formula  case  theory  result
solid Ti(C5H10NO2)4 (C5H10NO2 has SMILES CCN(CC)C(=O)[O-])  molecular crystal, space group P21/c, 4 formula units per primitive cell, an ordered model of a disordered crystal  rev-vdW-DF2  mean Ti-O bond length 2.104 Å; shortest intermolecular O-H contact 2.30 Å; shortest intermolecular H-H contact 2.10 Å; shortest intermolecular C-H contact 2.72 Å
solid Ti(C6H10NO2)2(OtBu)2 (C6H10NO2 has SMILES CC([O-])=CC(=O)N(C)C)  molecular crystal, space group C2/c, 2 formula units per primitive cell  rev-vdW-DF2  mean Ti-O bond length 1.974 Å; shortest intermolecular O-C contact 3.12 Å; shortest intermolecular H-H contact 2.26 Å; shortest intermolecular C-H contact 2.94 Å; shortest intermolecular Ti-C contact 4.03 Å
solid Ti(C6H6NO)2(OiPr)2 (C6H6NO has SMILES [O-]Cc1ccccn1)  molecular crystal, space group P21/c, 4 formula units per primitive cell  rev-vdW-DF2  mean Ti-O bond length 1.890 Å; mean Ti-N bond length 2.255 Å; shortest intermolecular O-H contact 2.28 Å; shortest intermolecular C-H contact 2.67 Å; shortest intermolecular H-H contact 2.16 Å; shortest intermolecular Ti-C contact 4.01 Å